Computed values

At the LDA level, a two-dimensional structure of MoTe2 (No. 187) (3-layer slab) shows a conduction-band effective mass of 0.55 m₀. At the PBEsol level, a neutral titanium-on-tantalum antisite (site 1 of 2) in Ta2TiC3 (No. 164) (cell size N_atoms = 48) shows a N(E) within ~0.4 eV of EF of 0.305 states/eV per atom. At the HSE06 level, a neutral yttrium vacancy in Mg3Y3Pt2Cu (No. 157) (cell size N_atoms = 27) shows a N(E) within ~0.4 eV of EF of 0.547 states/eV per atom. At the SCAN+rVV10 level, a neutral titanium vacancy in TiCrAl6 (No. 123) (32-atom cell, μi = μi(pure element)) (remark: doubtful: it includes the strain energy of another functional's geometry) shows a formation enthalpy of 2.67 eV.